Simulation summary

When TiNiRhPd (space group No. 47) is calculated with r2SCAN, the unscreened intraband plasma energy is 4.00 eV, the lowest unscreened intraband plasma energy over electric-field directions is 3.60 eV, the lowest plasmon energy is 9.41 eV, the opaque-surface solar absorptance α$_{sol}$ is 37 %, the luminous transmittance of a 10 nm thick film is 7 % and the width of the energy range where the principal components of Re ε differ in sign is 0.00 eV.
We ran r2SCAN on CoNi$_3$As$_2$ (space group No. 72) and found that its largest sphere-integrated spin magnetic moment is 0.25 Bohr magnetons.
We ran r2SCAN on TaPd$_9$Al$_2$ (space group No. 123) and found that its density of states at the Fermi level with spin-orbit coupling is 0.36 per eV per atom.
When La$_2$IrGa$_2$ (space group No. 12) is calculated with r2SCAN, the real part of the dielectric function at 633 nm is -4.9 and the imaginary part of the dielectric function at 633 nm is 15.
When TiCoPtGa (space group No. 216) is calculated with r2SCAN, the d ln M/d ln V is 0.15 and the B is 189 GPa.
We ran r2SCAN on Ba2Cu(AsO4)2 (space group P-1) and found that its volume per atom is 15.3 Å³ per atom.
When Sc$_4$CoCu$_2$ (space group No. 65) is calculated with r2SCAN, the elastic constant C$_{44}$ is 66.6 GPa, the elastic constant C$_{55}$ is 35.1 GPa and the elastic constant C$_{66}$ is 34.3 GPa.
When Bi$_2$Cu$_5$B$_4$O$_{14}$ (space group No. 2) is calculated with r2SCAN, the mean atoms-in-molecules (AIM) basin volume for Bi is 22.3 Å3, the mean atoms-in-molecules (AIM) basin volume for Cu is 10.1 Å3, the mean atoms-in-molecules (AIM) basin volume for B is 1.6 Å3 and the mean atoms-in-molecules (AIM) basin volume for O is 13.8 Å3.